Simulation summary

[TPSS] InGa2Sb3 [Imm2] (remark: doubtful: it includes the strain energy of another functional's geometry): formation enthalpy = -0.1 eV per atom
[PBE+D3(BJ)] ZnSn7O8 [I4mm]: formation enthalpy = -1.3 eV per atom
[PW91] LiBiO2 [I4_1/amd]: formation enthalpy = -1.4 eV per atom
[r2SCAN+rVV10] CrMo3O12 [Pm]: formation enthalpy = -1.9 eV per atom